First-principles data

Na2HfSi2O7 (P-1), Nb on Hf's site, in the growth that favours it most
functional: r²SCAN with HSE06 band edges
formation energy with Fermi level at valence band top (charge +1): -3.63 eV
formation energy with Fermi level at valence band top (charge 0): 0.55 eV
formation energy with Fermi level at valence band top (charge -1): 6.03 eV
formation energy with Fermi level at valence band top (charge -2): 13.05 eV

trigonal F6GeK2, Sb substituting for Ge (Sb_Ge), at the chemical potential limit most favorable to the defect
functional: r²SCAN with HSE06 band edges
formation energy with Fermi level at valence band top (charge 0): 1.04 eV

barium zinc oxide (BaZn2O3) (Immm, orthorhombic), La substituting for Ba (La_Ba), at the chemical potential limit most favorable to the defect
functional: r²SCAN with HSE06 band edges
remark: further charges may be stable
formation energy with Fermi level at valence band top (charge +1): -1.38 eV
formation energy with Fermi level at valence band top (charge 0): 1.77 eV

lanthanum zinc platinum oxide (La2ZnPtO6) (P21/c, monoclinic), Pt-on-Zn antisite (Pt_Zn), at the chemical potential limit most favorable to the defect
functional: r²SCAN with HSE06 band edges
remark: further charges may be stable
formation energy with Fermi level at valence band top (charge +1): 0.04 eV

orthorhombic O3W (Pbcn, orthorhombic), Nb substituting for W (Nb_W), at the chemical potential limit most favorable to the defect
functional: r²SCAN with HSE06 band edges
formation energy with Fermi level at valence band top (charge -1): 2.67 eV

HKO8P2Zr (P2/c, monoclinic), H interstitial (H_i), at the chemical potential limit most favorable to the defect
functional: r²SCAN with HSE06 band edges
formation energy with Fermi level at valence band top (charge -1): 5.58 eV

LaMgO6SrTa (Pc, monoclinic), Ca substituting for La (Ca_La), at the chemical potential limit most favorable to the defect
functional: r²SCAN with HSE06 band edges
formation energy with Fermi level at valence band top (charge 0): 1.52 eV

CaMgO6Si2 (C2/c, monoclinic), Ca-on-Mg antisite (Ca_Mg), at the chemical potential limit most favorable to the defect
functional: r²SCAN with HSE06 band edges
formation energy with Fermi level at valence band top (charge +1): -1.18 eV
formation energy with Fermi level at valence band top (charge 0): 0.03 eV

SrSnO3 (Cmcm), Cl on O's site, site 8f at 0 0.37 0.55, in the growth that favours it most
functional: r²SCAN with HSE06 band edges
remark: further charges may be stable
formation energy with Fermi level at valence band top (charge +1): -0.71 eV

cadmium zinc oxide (Cd2ZnO3) (Imm2, orthorhombic), F substituting for O (F_O), Wyckoff 4d, x = 0, y = 0.15, z = 0.78, most favourable chemical potentials for this defect
functional: r²SCAN with HSE06 band edges
remark: further charges may be stable; Its formation energy is below zero at every Fermi level, so either the crystal takes up this defect in bulk, or a competing phase that would limit it isn't listed
formation energy with Fermi level at valence band top (charge 0): -0.52 eV

barium titanium oxide (Ba2TiO4) (P21/c, monoclinic), Al substituting for Ti (Al_Ti), at the chemical potential limit most favorable to the defect
functional: r²SCAN with HSE06 band edges
remark: further charges may be stable
formation energy with Fermi level at valence band top (charge 0): 1.06 eV
formation energy with Fermi level at valence band top (charge -1): 2.35 eV

Ta3N5 (Cmcm), interstitial Ta, in equilibrium with the phases into which the crystal would decompose
functional: r²SCAN with HSE06 band edges
formation energy with Fermi level at valence band top (charge +1): 0.27 eV

ordered In0.25Ga0.75N (Cm, monoclinic), N interstitial (N_i), in equilibrium with the host's decomposition products
functional: r²SCAN with HSE06 band edges
formation energy with Fermi level at valence band top (charge +3): 1.40 eV

thulium uranium oxide (Tm6UO12) (R-3, rhombohedral), C substituting for O (C_O), 18f site at (0.03, 0.2, 0.89), most favorable growth conditions for the defect
functional: r²SCAN with HSE06 band edges
remark: further charges may be stable
formation energy with Fermi level at valence band top (charge +2): 0.35 eV

zinc-blende MgS, N substituting for S (N_S), at the chemical potential limit most favorable to the defect
functional: r²SCAN with HSE06 band edges
remark: further charges may be stable
formation energy with Fermi level at valence band top (charge +2): 1.63 eV

Li4Ta3NbO12 (R3), Ti on Nb's site, in the growth that favours it most
functional: r²SCAN with HSE06 band edges
formation energy with Fermi level at valence band top (charge -1): 2.99 eV

Ca5MgTe6 (C2/m), interstitial Ca, in the growth that favours it most
functional: r²SCAN+rVV10 with HSE06 band edges
remark: further charges may be stable
formation energy with Fermi level at valence band top (charge +2): -0.96 eV
formation energy with Fermi level at valence band top (charge +1): 1.28 eV

lutetium bismuth oxide (LuBiO3) (C2/c, monoclinic), Sn substituting for Bi (Sn_Bi), at the chemical potential limit most favorable to the defect
functional: r²SCAN with HSE06 band edges
formation energy with Fermi level at valence band top (charge +1): -0.63 eV

K3O3SV (P21/m, monoclinic), S interstitial (S_i), at the chemical potential limit most favorable to the defect
functional: r²SCAN with HSE06 band edges
formation energy with Fermi level at valence band top (charge +2): 0.10 eV
formation energy with Fermi level at valence band top (charge +1): 0.71 eV
formation energy with Fermi level at valence band top (charge 0): 1.31 eV

cubic AlN (F-43m, cubic), C substituting for N (C_N), at the chemical potential limit most favorable to the defect
functional: r²SCAN with HSE06 band edges
formation energy with Fermi level at valence band top (charge +3): 0.97 eV

Ca2Li4MgN6Si2 (C2/m, monoclinic), Eu substituting for Ca (Eu_Ca), at the chemical potential limit most favorable to the defect
functional: r²SCAN with HSE06 band edges
formation energy with Fermi level at valence band top (charge +2): -0.98 eV
formation energy with Fermi level at valence band top (charge 0): 0.65 eV

B2MoO9Pr2 (P-1, triclinic), Nb substituting for Mo (Nb_Mo), at the chemical potential limit most favorable to the defect
functional: r²SCAN with HSE06 band edges
formation energy with Fermi level at valence band top (charge +2): -0.14 eV
formation energy with Fermi level at valence band top (charge 0): 2.46 eV
formation energy with Fermi level at valence band top (charge -1): 3.51 eV

ordered Hf0.5Zr0.5O2 (P21, monoclinic), Al substituting for Hf (Al_Hf), at the chemical potential limit most favorable to the defect
functional: r²SCAN with HSE06 band edges
remark: further charges may be stable
formation energy with Fermi level at valence band top (charge +1): 1.38 eV
formation energy with Fermi level at valence band top (charge 0): 2.65 eV
formation energy with Fermi level at valence band top (charge -1): 3.75 eV

CuNbO3 (P21/c), O vacancy, site 4e at 0.25 0.62 0.01, in the growth that favours it most
functional: r²SCAN with HSE06 band edges
remark: further charges may be stable
formation energy with Fermi level at valence band top (charge +2): 0.29 eV

rhombohedral AlLaO3 (R-3c, rhombohedral), La-on-Al antisite (La_Al), at the chemical potential limit most favorable to the defect
functional: r²SCAN with HSE06 band edges
formation energy with Fermi level at valence band top (charge +2): 3.59 eV
formation energy with Fermi level at valence band top (charge 0): 5.56 eV

A-type La2O3, Ti substituting for La (Ti_La), at the chemical potential limit most favorable to the defect
functional: r²SCAN with HSE06 band edges
formation energy with Fermi level at valence band top (charge +1): -2.68 eV
formation energy with Fermi level at valence band top (charge 0): 1.62 eV

corundum-type Mg4O9Ta2, Li substituting for Mg (Li_Mg), Wyckoff 4d, x = 1/3, y = 2/3, z = 0.31, chemical potentials most favourable to this defect
functional: r²SCAN with HSE06 band edges
formation energy with Fermi level at valence band top (charge +2): 1.44 eV

La3NOS2 (C2/m, monoclinic), C substituting for N (C_N), at the chemical potential limit most favorable to the defect
functional: r²SCAN with HSE06 band edges
formation energy with Fermi level at valence band top (charge +2): 0.28 eV

ordered BaHf0.5Ti0.5O3 (P4mm, tetragonal), Nb substituting for Hf (Nb_Hf), at the chemical potential limit most favorable to the defect
functional: r²SCAN with HSE06 band edges
formation energy with Fermi level at valence band top (charge +1): -3.23 eV
formation energy with Fermi level at valence band top (charge 0): 0.40 eV
formation energy with Fermi level at valence band top (charge -1): 4.25 eV

K2NiF4-type HfO4Sr2, O interstitial (O_i), at the chemical potential limit most favorable to the defect
functional: r²SCAN with HSE06 band edges
remark: further charges may be stable; The perfect crystal gains by a distortion that a defect or a carrier set off in another calculation, so it is probably unstable at 0 K, and these numbers are for the undistorted form
formation energy with Fermi level at valence band top (charge 0): 0.94 eV

beta-In2S3, Fe substituting for In (Fe_In), 16h position, fractional coordinates 0, 0.02, 0.67, optimal growth conditions for forming this defect
functional: r²SCAN with HSE06 band edges
formation energy with Fermi level at valence band top (charge -1): 2.21 eV

wurtzite-derived Mg2SbN3 (Cmc21), Mg on Sb's site, in equilibrium with the phases into which the crystal would decompose
functional: r²SCAN with HSE06 band edges
formation energy with Fermi level at valence band top (charge -2): 7.38 eV
formation energy with Fermi level at valence band top (charge -3): 10.22 eV